YHBrI (R3m), neutral Y interstitial, 28-atom cell / optB88-vdW / total magnetization of the cell 1.093 Bohr magnetons / largest local magnetic moment (spin contribution) 0.401 Bohr magnetons
w-BN, Ni<sub>B</sub>, 1 out of 36 / r²SCAN / total magnetization of the cell 3 Bohr magnetons / largest local magnetic moment (spin contribution) 1.599 Bohr magnetons
L12 Fe<sub>3</sub>Pt, Sn<sub>Pt</sub>, 1 out of 8 / r²SCAN (remark: doubtful) / total magnetization of the cell 70.1 Bohr magnetons
Cs2SeS2 (Cmc21), neutral Cs vacancy (site 1 of 2), 40-atom cell / LDA / total magnetization of the cell 0.948 Bohr magnetons / largest local magnetic moment (spin contribution) 0.137 Bohr magnetons
FeCl4 (Cmmm), neutral Fe-on-Cl antisite (1-fold site), 30-atom cell / r²SCAN (remark: doubtful: the moment doesn't fit the electron count, so bands are partly filled on this k-mesh) / total magnetization of the cell 5.667 Bohr magnetons / largest local magnetic moment (spin contribution) 3.859 Bohr magnetons
Au<sub>3</sub>NbTe<sub>4</sub> (P-43m), Cd<sub>Au</sub>, 1 out of 12 / AM05 (remark: doubtful: the moment doesn't fit the electron count, so bands are partly filled on this k-mesh) / total magnetization of the cell 0.748 Bohr magnetons / largest local magnetic moment (spin contribution) 0.274 Bohr magnetons
In<sub>2</sub>TiO<sub>5</sub> (Cmcm), V<sub>In</sub><sup>0</sup>, supercell of 48 atoms / LDA / total magnetization of the cell 3 Bohr magnetons / largest local magnetic moment (spin contribution) 0.672 Bohr magnetons
In7FeP8 (P-4m2), far pair / r²SCAN / total magnetization of the cell 10 Bohr magnetons / largest local magnetic moment (spin contribution) 3.616 Bohr magnetons
Mg2Cd3HgTe6 (P3m1), In substituting for Hg, 1 in 4 / GGA-PBEsol (remark: doubtful: the moment doesn't fit the electron count, so bands are partly filled on this k-mesh) / total magnetization of the cell 0.555 Bohr magnetons / largest local magnetic moment (spin contribution) 0.092 Bohr magnetons
trirutile-type NiTa<sub>2</sub>O<sub>6</sub>, Zn<sub>Ta</sub>, 1 out of 8 / GGA-PBEsol / total magnetization of the cell 5.003 Bohr magnetons / largest local magnetic moment (spin contribution) 1.288 Bohr magnetons
ScGaAlN<sub>3</sub> (P6<sub>3</sub>mc), O<sub>N</sub> (next to 3 Al and 1 Sc), 1 out of 18 / r2SCAN+D3(BJ) (remark: doubtful: the moment doesn't fit the electron count, so bands are partly filled on this k-mesh) / total magnetization of the cell 0.789 Bohr magnetons / largest local magnetic moment (spin contribution) 0.108 Bohr magnetons
GeSe<sub>2</sub> (I-42d), Pt<sub>Ge</sub>, 1 out of 16 / r²SCAN / total magnetization of the cell 2 Bohr magnetons / largest local magnetic moment (spin contribution) 0.514 Bohr magnetons
ZnCr2SnO6 (R3), neutral O vacancy (site 1 of 2), 40-atom cell / GGA-PBEsol / total magnetization of the cell 24 Bohr magnetons / largest local magnetic moment (spin contribution) 2.599 Bohr magnetons
tetragonal SiS2 (I-42d), Li substituting for Si, 1 in 8 / LDA / total magnetization of the cell 1 Bohr magnetons / largest local magnetic moment (spin contribution) 0.256 Bohr magnetons
scheelite-type ZrGeO<sub>4</sub>, P<sub>Ge</sub>, 1 out of 10 / r2SCAN+rVV10 / total magnetization of the cell 1 Bohr magnetons / largest local magnetic moment (spin contribution) 0.198 Bohr magnetons
CaB<sub>2</sub>O<sub>4</sub> (P1), V<sub>B</sub><sup>0</sup> (3-fold site), supercell of 28 atoms / PBEsol+D3 / total magnetization of the cell 1 Bohr magnetons / largest local magnetic moment (spin contribution) 0.760 Bohr magnetons
InAlCl6, Se substituting for Cl in a sheet, 1 in 24 / GGA-PBEsol / total magnetization of the cell 1 Bohr magnetons / largest local magnetic moment (spin contribution) 0.595 Bohr magnetons
In<sub>3</sub>Al<sub>3</sub>P<sub>4</sub>Sb<sub>2</sub> (P1), Sb<sub>i</sub><sup>0</sup>, supercell of 48 atoms / r2SCAN+D3(BJ) / total magnetization of the cell 1 Bohr magnetons / largest local magnetic moment (spin contribution) 0.194 Bohr magnetons
Na5CuO2Te (P4/mmm), neutral Cu interstitial, 36-atom cell / r²SCAN / total magnetization of the cell 1 Bohr magnetons / largest local magnetic moment (spin contribution) 0.317 Bohr magnetons
VOF2 (Pnn2), Mn substituting for V, 1 in 8 / OFR2 / total magnetization of the cell 10 Bohr magnetons / largest local magnetic moment (spin contribution) 3.573 Bohr magnetons
ilmenite NiTiO<sub>3</sub> (R-3), titanium-site vanadium, 1 out of 8 / GGA-PBEsol (remark: not the ground state) / total magnetization of the cell 15 Bohr magnetons / largest local magnetic moment (spin contribution) 1.500 Bohr magnetons
BaSi2 (P4332), Re substituting for Si, 1 in 16 / vdW-DF-C09 (remark: doubtful: the moment doesn't fit the electron count, so bands are partly filled on this k-mesh) / total magnetization of the cell 0.533 Bohr magnetons / largest local magnetic moment (spin contribution) 0.149 Bohr magnetons
Co<sub>2</sub>FeAl (Fm-3m), Sn<sub>Al</sub>, 1 out of 8 / GGA-PBEsol / total magnetization of the cell 40.43 Bohr magnetons / largest local magnetic moment (spin contribution) 2.781 Bohr magnetons
scheelite-type ScVO<sub>4</sub>, Hf<sub>V</sub>, 1 out of 10 / SCAN+rVV10 / total magnetization of the cell 0.999 Bohr magnetons / largest local magnetic moment (spin contribution) 0.100 Bohr magnetons